First-principles data

The (110) surface of SnSi2 (I4/mmm) (7.1 Å film) was studied in DFT-PBEsol (remark: doubtful: the k-mesh, or the interpolation on it, may be too coarse), where its density of states N(E) averaged over approximately EF ± 0.2 eV equals 0.431 states/eV per atom.
The (111) surface of vacancy-ordered double perovskite Cs2TeCl6 (Fm-3m) (12.5 Å film) was studied in DFT (r2SCAN), where its ionization energy equals 6.32 eV.
the (100) F8PdPt surface (#5) (film thickness 10.1 Å) was studied in PET-MAD-S 1.6 (machine-learned potential), where its surface energy γ equals 0.62 J m⁻².
GeRuTi (#129) was studied in DFT-PBEsol, where its V/N equals 15.7 A^3/atom.
An Al atom occupying a Li lattice site (AlLi) in AuCuLi (#74) (25% Al doping) was studied in DFT-PBE, where its unit-cell edge length a equals 4.852 Å, its b-axis lattice constant equals 5.505 Å, its c-axis lattice parameter equals 7.267 Å, its average bond length at the dopant site (16 nearest neighbors) equals 3.083 Å and its relative change in volume per atom equals -1.359 %.
Within PET-OMAD-S (machine-learned potential), Al3C3Zn (#160) is found to have a formation energy of 0.20 eV/atom.
the (10-10) anti-NiAs-type niobium nitride surface (film thickness 7.7 Å) was studied in PET-OMat-S (machine-learned potential), where its surface energy γ equals 1.73 J m⁻².
Within PET-MAD-S 1.6 (machine-learned potential), a neutral Ga vacancy in GaAl2PAs2 (P3m1) (24-atom cell, from the pure elements) is found to have an E_form of 3.80 eV.
A neutral vacant Zn site (VZn) (site 2 of 4) in ordered Mg0.2Zn0.8O (#160) (30-atom supercell, referenced to the pure elements) was studied in SevenNet-l3i5 (machine-learned potential), where its E_form equals 5.20 eV.
the (100) C54 titanium disilicide surface (film thickness 4.8 Å) was studied in DFT (LDA) (remark: doubtful: it includes the strain energy of another functional's geometry), where its surface energy γ equals 2.30 J m⁻².
Within DFT-PBE, the (111) Co3W surface (#221) (film thickness 4.1 Å) is found to have a density of states N(E) averaged over approximately EF ± 0.2 eV of 1.186 states/eV per atom, a spin polarisation near the Fermi level of -63.44 % and a largest single-site spin moment (m_max) of 0.862 μ_B.
The (100) surface of Ga3As2Bi (I-4m2) (4.2 Å film) was studied in PBEsol+D3(BJ), where its electron affinity χ equals 3.71 eV.
the (010) Si4VW surface (#65) (film thickness 15.6 Å) was studied in DFT-PBE, where its electron work function equals 4.38 eV.
ordered AlSe0.5S0.5 (#186) was studied in PBE+D3(BJ), where its calculated lowest direct band-gap energy E_dir equals 2.342 eV.
Within DFT-PBEsol, a (11-20) slab of AgCrSe2 (silver chromium diselenide) (#160) (film thickness 3.8 Å) is found to have an electron work function of 5.01 eV.
Within DFT-PBE, the (110) surface of HfTiN2 (P4/mmm) (8.8 Å film) is found to have an electron work function of 2.30 eV.